compound	space group	system	theory	remark	result
PdInGa	F-43m	(111) surface	RPBE	relaxed again to a volume 9% larger than its try's	energy of carbon adsorption with the revised Perdew–Burke–Ernzerhof (RPBE) functional 4.17 eV; RPBE Ead(CH₃) 0.78 eV; C adsorption energy minus CH₃ adsorption energy (RPBE) 3.39 eV
LAU-type SiO₂ (220 K, 6 bar)	-	-	PBE-D3(BJ)	-	excess energy over the quartz structure 11.5 kJ/mol per T